| formula | symmetry | case | method | remark | result |
|---|---|---|---|---|---|
| ordered Hf$_{0.875}$Ti$_{0.125}$O$_2$ | P1, no. 1 | F incorporated on the O sublattice, Wyck. 1a, frac. coords. 0.35 0.71 0.39 | r²SCAN with HSE06 band edges | further charges may be stable | zero-phonon line for hole capture in charge state 0 3.72 eV; relaxation energy E$_{rel}$ (hole capture, initial charge 0) 0.80 eV; average phonon energy for hole capture in charge state 0 70 meV; lower bound to the Huang-Rhys S factor for hole capture at a centre in charge state 0 11.3; classical hole capture barrier (q = 0) 2.68 eV; emission peak energy for radiative hole capture in charge state 0 2.92 eV |
| strontium orthogermanate (Sr$_2$GeO$_4$) | Pna2$_1$, no. 33 | Cl incorporated on the O sublattice, Wyckoff 4a (0.14, 0.33, 0.61), at the chemical potential limit that most favors the defect | r²SCAN with HSE06 band edges | - | formation energy at the VBM for charge state +1 -0.84 eV; formation energy at the VBM for charge state 0 3.46 eV; formation energy at the VBM for charge state -1 7.36 eV |
| MgBeO$_2$ | Pna2$_1$, no. 33 | Tb incorporated on the Mg sublattice | r²SCAN with HSE06 band edges | further charges may be stable; 4f levels left out | (+/0) thermodynamic transition level above the valence band edge 5.92 eV; donor ionization energy (+/0) 0.63 eV |
| Hg2P2Se6 | C2/c | interstitial H, in the growth that favours it most | r²SCAN+rVV10 with HSE06 band edges | - | formation energy at the VBM for charge state +1 0.21 eV; formation energy at the VBM for charge state -1 2.78 eV |
| Cd$_5$ZnO$_6$ | C2/m, no. 12 | (10$\bar{1}$) face, top layer O, then Cd$_5$ZnO$_4$, from the bulk band edges | hybrid DFT (HSE06) | - | electron affinity (EA) 4.42 eV |
| TiGeO4 | Cmmm | interstitial Ge | r²SCAN with HSE06 band edges | further charges may be stable | (4+/3+) thermodynamic transition level above the valence band edge 2.39 eV; (4+/3+) thermodynamic transition level below the conduction band edge 0.50 eV |
| SrNiSn$_3$ | I4mm, no. 107 | (001) face, top layer Ni, then 2 Sn | DFT (r2SCAN) | - | WF 4.53 eV |
| Zr4NiN2 | Cmcm | (130) surface, ending in Ni over Zr | DFT (r2SCAN) | - | γ$_{surf}$ 1.79 J/m^2 |
| Zr$_3$Sn$_2$Se$_8$ | C2/m, no. 12 | N incorporated on the Se sublattice, most favourable growth environment for this defect, position 4i, (x, y, z) = (0.11, 0, 0.4) | r²SCAN+rVV10 with HSE06 band edges | - | formation energy at the VBM for charge state 0 1.26 eV; formation energy at the VBM for charge state -1 1.26 eV |
| La$_4$PdO$_7$ | C2/m, no. 12 | (20$\bar{1}$) face, top layer O, then La | DFT (r2SCAN) | - | mean of the two principal surface stresses (tension positive) 2.7 N/m |
| CdBe$_2$Se$_3$ | Fdd2, no. 43 | Cd vacancy | r²SCAN with HSE06 band edges | further charges may be stable | zero-phonon energy for electron capture at a centre of charge -1 2.12 eV; relaxation energy E$_{rel}$ (electron capture, initial charge -1) 0.38 eV; average phonon energy for electron capture in charge state -1 50 meV; lower limit of the Huang-Rhys parameter for electron capture at q = -1 7.6; classical CC-diagram barrier to nonradiative electron trapping by a defect of charge -1 1.97 eV; peak emission energy E$_{em}$ for electron capture at charge -1 (if radiative) 1.74 eV |
| beta-silicon nitride | P6$_3$/m, no. 176 | Al incorporated on the Si sublattice neighboring Hf incorporated on the Si sublattice | PBE0 | some electrons of Al_Si–Hf_Si(-2) may be the host's own | (-/2-) thermodynamic transition level above the valence band edge 5.62 eV |